{"formula": "Co/Si-terminated CoSi(100) with one Co atom 3.0 Å below the surface replaced by Al", "xc": "r²SCAN+rVV10 on rescaled rev-vdW-DF2 geometries", "remark": "the same calculation in rev-vdW-DF2 missed its lab check on pure metals; the slab may have a lower magnetic state", "energy of the impurity at this site relative to the same kind of site 4.3 Å deep (negative means more stable here) [eV]": -0.46}
{"formula": "gas-phase reaction TeMe(SiH3) → TeMe + SiH3", "xc": "r²SCAN-D4//PBE0-D3(BJ)", "remark": "spin-orbit coupling is treated only roughly", "bond dissociation enthalpy, ΔH_298 [kJ/mol]": 241.7}
{"formula": "reaction CH3N(CH)CH3(a) → CH3N(CH)CH2(a) + H(a) on δ-Ni2Si(100), Ni termination, b < a < c axis convention", "xc": "harmonic transition-state theory on RPBE//rev-vdW-DF2", "log10 of the forward rate coefficient in s⁻¹ at 200 °C": 3.6, "log10 of the forward rate coefficient in s⁻¹ at 300 °C": 5.0, "log10 of the forward rate coefficient in s⁻¹ at 400 °C": 6.1, "log10 of the reverse rate coefficient in s⁻¹ per surface site at 300 °C, for unit coverages of the reacting species": 8.4}
{"formula": "[SbCl4(H2O)]− in water", "case": "square pyramidal, singlet", "xc": "ωB97M-V/SMD//B3LYP-D4 with 12 explicit outer waters", "Σq_IAO(outer H2O) [e]": -0.12}
{"formula": "Sn on S's site in free-standing monolayer PdS2 (pentagonal)", "xc": "rev-vdW-DF2", "thermodynamically stable charge state with the Fermi level at mid-gap [e]": 0.00}
{"formula": "clean rutile TiO2(110) surface", "case": "etch step SF4(g) → F (on 1 Ti) + SF3 (on 1 O) (SF4 breaking its S-F bond), surface unit cell of 1.15 nm²", "xc": "HSE06-D3(BJ)//r²SCAN+rVV10", "remark": "not checked against measurements; sensitive to the slab's thickness", "adsorption energy before reaction (negative if bound) [eV]": -0.78, "reaction energy from the separated reactants to the product [eV]": -1.55}
{"formula": "CH3OH(ads) → CH2OH(ads) + H(ads) on the W(110) surface", "xc": "r²SCAN+rVV10//rev-vdW-DF2", "remark": "the same calculation in rev-vdW-DF2 missed its lab check", "intrinsic activation energy of the surface step, from the adsorbed reactant [eV]": 0.72, "apparent activation barrier, referenced to the gas-phase reactant [eV]": -0.33}
{"formula": "amorphous SiO2 with 4.1 OH per 100 Å² of surface", "case": "reaction O-H* + Ru(EtCp)(dmpd) → O-Ru(EtCp)* + Hdmpd (Ru(EtCp)(dmpd) = (2,4-dimethylpentadienyl)(ethylcyclopentadienyl)ruthenium) at a full inhibitor layer of trimethoxy(propyl)silane (bound by Si(nPr)(OMe)3 + H* → SiC5H13O2* + CH4O; 2.8 per nm²), supercell area 1.45 nm², p_gas = 10 Pa", "xc": "transition-state theory on rev-vdW-DF2//r²SCAN+rVV10", "remark": "not checked against measurements; from a constrained structure, not a true saddle; one patch of a glass that a learned potential made; the slab has a lower form; with estimated vibrations", "Arrhenius E_a of the reaction from the adsorbed state at 250 °C [eV]": 4.22, "log10 of the rate constant from the adsorbed state in s⁻¹ at 250 °C": -27.3, "log10 γ (γ = reaction probability per collision) at 250 °C": -41.5}